Simulation summary

Compound	Symmetry	Case	Theory	Result
tetragonal Ba₂PdO₂F₂	I4/mmm	(103) facet, outermost layer a half layer of O, subsurface F	r2SCAN	tensile surface stress averaged over directions 0.8 N/m
orthorhombic Ba-Cu-In compound BaCuIn₂	Cmcm	Cu–In antisite pair, charge: 0	r2SCAN	energy to exchange two nearby atoms 0.67 eV